First-principles data

Q: What does vdW-DF-cx give for Ta substituting for W (TaW) in WNbS3Te (P3m1) (1 in 4) (remark: doubtful)?
A: The density of states N(E) averaged over approximately EF ± 0.4 eV is 0.578 states/eV per atom.

Q: What does RPBE give for a neutral missing S atom (VS) (site 2 of 5) in a sheet of Ti3S5Se (27-atom cell)?
A: The density of states N(E) averaged over approximately EF ± 0.4 eV is 0.352 states/eV per atom.

Q: What does SCAN give for rock-salt ZrN (Fm-3m)?
A: The density of states N(E) averaged over approximately EF ± 0.4 eV is 0.313 states/eV per atom.

Task: estimate the GGA-PBEsol result for P substituting for Se (PSe) in Pb2Ca6NSe (Fm-3m) (1 in 4) (remark: doubtful).
Answer: density of states N(E) averaged over approximately EF ± 0.4 eV 0.416 states/eV per atom

Q: What does LDA give for a neutral missing Mo atom (VMo) in TaMoS4 (P-6m2) (24-atom cell)?
A: The density of states N(E) averaged over approximately EF ± 0.4 eV is 0.689 states/eV per atom.

Task: estimate the LDA result for B substituting for C (B_C) (site 4 of 4) in VSi3C4 (P3m1) (1 in 16).
Answer: density of states N(E) averaged over approximately EF ± 0.4 eV 0.307 states/eV per atom, spin polarisation of the electronic states near the Fermi level 3.45 %, net spin magnetic moment per cell 0.550 μB and maximum site-projected spin moment 0.175 μB

Q: What does GGA-PBEsol give for BiAgK2Sb2 (P-4m2)?
A: The density of states N(E) averaged over approximately EF ± 0.4 eV is 0.149 states/eV per atom.

Task: estimate the r²SCAN result for a neutral Si vacancy in alpha-ThSi2-type LaSi2 (I41/amd) (30-atom cell).
Answer: density of states N(E) averaged over approximately EF ± 0.4 eV 0.408 states/eV per atom

Task: estimate the GGA-PBEsol result for Sr5P3O12 (P-1) (remark: doubtful).
Answer: density of states N(E) averaged over approximately EF ± 0.4 eV 0.088 states/eV per atom

Task: estimate the r²SCAN result for PdCo3Si4 (R3).
Answer: density of states N(E) averaged over approximately EF ± 0.4 eV 0.350 states/eV per atom

Task: estimate the GGA-PBE result for ZrBe5 (R32).
Answer: density of states N(E) averaged over approximately EF ± 0.4 eV 0.315 states/eV per atom, unscreened plasma energy averaged over polarisation directions 3.634 eV, intraband plasma energy for polarisation parallel to the basal plane 3.700 eV, bare c-axis plasma frequency ωp,c 3.496 eV, (ρλ)_avg over directions 17.83 10⁻¹⁶ Ω m² and basal-plane ρλ 16.30 10⁻¹⁶ Ω m²

Q: What does GGA-PBEsol give for TaNbSi4 (P2)?
A: The density of states N(E) averaged over approximately EF ± 0.4 eV is 0.306 states/eV per atom.

Task: estimate the PBEsol+SOC result for WTi2Si2Ge4 (C2).
Answer: density of states N(E) averaged over approximately EF ± 0.4 eV 0.330 states/eV per atom

Q: What does r2SCAN+rVV10 give for a neutral Nb vacancy in NbWS2Te2 (P-6m2) (24-atom cell)?
A: The density of states N(E) averaged over approximately EF ± 0.4 eV is 0.349 states/eV per atom.

Q: What does GGA-PBEsol give for K substituting for Sr in SrCd (Pm-3m) (1 in 16)?
A: The density of states N(E) averaged over approximately EF ± 0.4 eV is 0.727 states/eV per atom.

Q: What does GGA-PBE give for Sn2Ag3Li3 (Pmm2)?
A: The density of states N(E) averaged over approximately EF ± 0.4 eV is 0.296 states/eV per atom.

Q: What does PW91 give for ordered Ta0.6Nb0.4C (Cm)?
A: The density of states N(E) averaged over approximately EF ± 0.4 eV is 0.742 states/eV per atom.

Q: What does r2SCAN+D3(BJ) give for a neutral Te vacancy in HfSiTe (P4/nmm) (24-atom cell)?
A: The density of states N(E) averaged over approximately EF ± 0.4 eV is 0.335 states/eV per atom.

Q: What does LDA give for Al9Ta2Ti (C2/m)?
A: The density of states N(E) averaged over approximately EF ± 0.4 eV is 0.264 states/eV per atom.

Task: estimate the r²SCAN result for SnAuLa (P63mc) (under +1.2% of biaxial strain in the (0001) plane).
Answer: density of states N(E) averaged over approximately EF ± 0.4 eV 0.168 states/eV per atom

Task: estimate the r²SCAN result for N substituting for C (NC) (next to 3 Nb and 2 Ta) in ordered Ta0.5Nb0.5C (P-6) (5.56% N) (remark: doubtful: the cells may differ in a second way, such as a distortion that only some of them made, so their differences needn't come from the stated change).
Answer: density of states N(E) averaged over approximately EF ± 0.4 eV 0.425 states/eV per atom

Q: What does PBE+D3(BJ) give for a neutral S vacancy (next to 3 V) in MoVS4 (P-6m2) (24-atom cell)?
A: The density of states N(E) averaged over approximately EF ± 0.4 eV is 0.240 states/eV per atom, the net spin magnetic moment per cell is 0.001 μB and the maximum site-projected spin moment is 0.000 μB.

Task: estimate the GGA-PBEsol result for InZrHf6N8 (Fm-3m).
Answer: density of states N(E) averaged over approximately EF ± 0.4 eV 0.300 states/eV per atom and enthalpy of mixing ΔH_mix from the Pm-3m end members Hf3ZrN4 and Hf3InN4 25.81 meV/atom

Task: estimate the LDA result for O substituting for N (ON) (site 4 of 4) in W3Ta3N4 (P4mm) (12.5% O).
Answer: density of states N(E) averaged over approximately EF ± 0.4 eV 0.305 states/eV per atom